[r2SCAN on HSE06 geometries] c-silicon, nearest-neighbor Au_Si–F_i pair, charge -1, spin 1/2, about Cs symmetry, nucleus: Si with 4 Si at 2.36 Å, 3.8 Å from the atom with the most spin, mean of 2 alike (remark: sensitive to the k-mesh): spin density integrated over the atom's Voronoi cell = 0.019 electrons